Simulation summary

crystal & symmetry & system & method & result \\
\hline
Al1 Re2 & I4/mmm & - & DFT (r2SCAN) & calculated band gap 0.00 eV \\
Al2 F7 Li1 & C2/c & temperature: 300, grain: 20 & DFT (r2SCAN) & max. principal κ$_L$ (300 K, BTE, r2SCAN) 6.09 W/(m K); Tr(κ$_L$)/3 of the isotopically pure material at 300 K (BTE, r2SCAN functional) 3.91 W/(m K); four-phonon scattering fraction for heat-carrying modes at 300 K from the Boltzmann transport equation with r2SCAN 17.4 %; phonon mean free path at 50% cumulative lattice thermal conductivity at 300 K (BTE, r2SCAN) 7.1 nm; κ$_L$ along a at 300 K (BTE, r2SCAN) 1.73 W/(m K); lattice thermal conductivity along the b axis at 300 K (BTE, r2SCAN) 3.93 W/(m K) \\
B1 Hf1 In1 Ir6 & F$\bar{4}$3m & - & DFT (r2SCAN) & K$_0$ 285 GPa \\
Ru3 Si2 Th1 & P6$_3$/mcm & - & DFT (r2SCAN) & transport spin polarisation P$_t$ (negative for minority spin) 0.00 %; ω$_p$,min over all directions 2.33 eV; largest plasma energy ħω_p along any direction 6.77 eV; resistivity–mean free path product 12.9 10⁻¹⁶ Ω m²; resistivity × electron MFP, best axis 6.1 10⁻¹⁶ Ω m²; ρ$_{0λ}$ along the worst transport axis 29.7 10⁻¹⁶ Ω m² \\
CdI2-type CoO$_2$ & - & - & r²SCAN+U & net magnetic moment μ 0.00 μB/atom \\
Au2 Sn1 Tb2 & P4/mbm & - & DFT (r2SCAN) & intermediate principal plasma energy normalized to the largest 0.52; α$_{sol}$ (flat surface) 38 %; visible light transmittance of a film 10 nm thick 22 %; negative of the ratio of the real to the imaginary part of the permittivity at 633 nm 0.01; reflectance R at λ = 633 nm 60 %; reflectivity difference ΔR between polarisations at λ = 633 nm 8 points \\
Lu1 Sn3 & Cmcm & - & DFT (r2SCAN) & atomic volume 25.7 Å³/atom \\
Al5 Hf1 Si1 Zr1 & Pmm2 & spin-orbit: if heavy & the Boltzmann equation for a metal (on r²SCAN's electron-phonon coupling, with PBEsol's spin-orbit correction) & ρ$_{ph}$(300 K) 14.36 μΩ cm; electrical resistivity due to phonon scattering at 300 K in the direction of highest conductivity (r²SCAN plus any spin-orbit coupling correction) 11.98 μΩ cm; ρ$_{max}$/ρ$_{min}$ over directions (r2SCAN, SOC-corrected where applicable) 1.83; conduction-electron mean free path at 300 K calculated with r2SCAN plus any correction for spin-orbit interaction 20.0 nm; electron transport relaxation time τ$_{tr}$ at 300 K (Drude model, r2SCAN, incl. any SOC correction) 27.8 fs; r2SCAN resistivity of a square wire of width 8 nm at 300 K, including any spin-orbit correction 45.2 μΩ cm \\